First-principles data

r2SCAN gives N on O's site with added H near the interface of amorphous Al2O3 on β-Ga2O3(-201) (5.9 Å into the β-Ga2O3 from interface 1) (remark: one site in one model; its depth differs with its charge; the same calculation in HSE06 missed its lab check) an E(+1/0) − E_V(β-Ga2O3) of 0.52 eV.